Simulation summary

formula & system & method & remark & result \\
\hline
Ta(CO)2 adsorbate on TaSi2(10-12), Si-terminated & - & RPBE//rev-vdW-DF2 & the same calculation in rev-vdW-DF2 missed its lab check & E_form using solid Ta and CH4, H2O and H2 gases as references 3.26 eV \\
m-hafnium oxide & Ti at the Hf position, spin-polarized, total moment 1 μB at charge state -1 and 2 μB at charge state -2 & HISS & such values missed their lab check & E_rel (q = -1, from the q = -2 geometry) 1.05 eV; Huang–Rhys factor for lattice relaxation after the charge-state change -2 → -1, evaluated in charge state -1 17; effective phonon frequency ħΩ for charge state -1 in the -1/-2 configuration coordinate diagram 56 meV; E_rel (q = -2, from the q = -1 geometry) 1.00 eV; Huang–Rhys factor for lattice relaxation after the charge-state change -1 → -2, evaluated in charge state -2 17; effective phonon frequency ħΩ for charge state -2 in the -1/-2 configuration coordinate diagram 52 meV \\
polar Pca2₁ HfO2 containing Ba on 3.12% of cation sites together with compensating O-site vacancies on 1.56% of O sites & (001) thin film under -1% biaxial strain, one quasirandom Hf31BaO63 supercell & r2SCAN+rVV10 & - & mean Ba charge state from Bader partitioning, positive for electron loss 1.52 e; mean Hf charge state from Bader partitioning, positive for electron loss 2.72 e; mean O charge state from Bader partitioning, positive for electron loss -1.36 e \\
gaseous TiOBr2 & name: dibromooxotitanium & PBE0-D3(BJ)//ωB97X-D3(BJ) & not checked against measurements & vertical IP 10.62 eV; ionization energy (adiabatic) 10.16 eV; electron affinity (vertical) 2.39 eV; electron affinity (adiabatic) 2.65 eV; first VDE of the corresponding monoanion 2.94 eV \\